First-principles data

Task: estimate the GGA-PBEsol result for LiBiZr2O6 in R3.
Answer: electron effective mass m* 0.71 mₑ

Q: What does GGA-PBEsol give for Ge5STe4 in Cm (+2.4% biaxial strain in the (001) plane) (remark: doubtful: the gap is so narrow that the bands may be inverted)?
A: The electron effective mass m* is 0.20 mₑ.

Task: estimate the LDA result for WMoSe2Te2 in P-6m2 (biaxially strained by +1% in the (0001) plane, cell otherwise fixed).
Answer: electron effective mass m* 0.47 mₑ

Task: estimate the GGA-PBEsol result for ordered Sc0.25Al0.75N in Pm.
Answer: electron effective mass m* 0.33 mₑ

Q: What does GGA-PBE give for ScIn3O6 in R3?
A: The electron effective mass m* is 0.27 mₑ.

Task: estimate the BLYP result for Na2PdC2 in P-3m1 (at 5 gigapascals).
Answer: electron effective mass m* 0.23 mₑ

Q: What does LDA give for Tl2SnSe3 in P-1?
A: The electron effective mass m* is 0.25 mₑ.

Task: estimate the r²SCAN result for ordered Mg0.5Cd0.5Se in P3m1.
Answer: electron effective mass m* 0.16 mₑ

Task: estimate the GFN1-xTB (tight binding) result for AlB5N3P3 in Cm (-0.8% isotropic strain within the (001) plane) (remark: doubtful).
Answer: electron effective mass m* 1.62 mₑ

Task: estimate the rev-vdW-DF2 result for BaCaTi2O6 in P4/mmm.
Answer: electron effective mass m* 0.55 mₑ

Task: estimate the PBE+D3(BJ) result for Sn3GeSi2N8 in Pm (-1.6% isotropic strain within the (010) plane).
Answer: electron effective mass m* 0.26 mₑ

Task: estimate the r²SCAN result for Hf2Zr2S3Se5 in P3m1 (biaxially strained by +3% in the (0001) plane, cell otherwise fixed).
Answer: electron effective mass m* 0.59 mₑ